First-principles data

According to DFT (LDA), the (100) tetragonal LaMg2Pt2 surface [I4/mmm, tetragonal] (4.1 Å thick) (remark: doubtful: it includes the strain energy of another functional's geometry) has a surface energy σ of 1.19 J/m^2.